Computed values

PBEsol gives Mo3Fe (Pm-3n) a net magnetic moment of 0.48 μB per atom. r2SCAN predicts that trigonal Mo6AlNiMg3N12 (P312, trigonal) (remark: the magnetic order is undecided) has a net magnetic moment of 0.09 μB per atom. r2SCAN+rVV10 gives triclinic Ta2AgYTe6 (P-1, triclinic) a net magnetic moment of 0.00 μB per atom. r2SCAN gives monoclinic Y3BaSi2 (C2/m, monoclinic) (remark: the magnetic order is undecided) a net magnetic moment of 0.10 μB per atom. HSE06+D3 gives tetragonal MoSn2O4 (P42/m, tetragonal) a net magnetic moment of 0.00 μB per atom. r2SCAN+U gives orthorhombic WMn2O5 (Immm, orthorhombic) a net magnetic moment of 0.00 μB per atom. r2SCAN predicts that orthorhombic InCoV4CaSi (Pmm2, orthorhombic) (remark: the magnetic order is undecided) has a net magnetic moment of 0.14 μB per atom. r2SCAN gives tetragonal Al2Co5Ca3Si5 (I4mm, tetragonal) a net magnetic moment of 0.00 μB per atom.